Task: estimate the HISS result for N on O's site near the interface of amorphous HfO2 on amorphous InGaZn4O7 (1.7 Å into the amorphous HfO2 from interface 2, at a site bonded to 3 Hf) (remark: one site in one model; a metastable level in HSE06; includes a wider rearrangement of the stack; the same calculation in HSE06 missed its lab check).
Answer: transition level above valence band of amorphous InGaZn4O7 (0/-1) 2.39 eV

Q: What does TASK give for substitutional N on an O site near the amorphous Al₂O₃/amorphous InGaZn₄O₇ interface (at a depth of 6.4 Å in amorphous InGaZn₄O₇ from interface 1, with 1 Ga, 1 In and 2 Zn nearest neighbors) (remark: one site in one model; a metastable level in HSE06; the glass itself may hold the carrier; includes a wider rearrangement of the stack; not converged with the cell's size; the same calculation in HSE06 missed its lab check)?
A: The transition level above valence band of amorphous InGaZn4O7 (+3/+2) is 0.65 eV.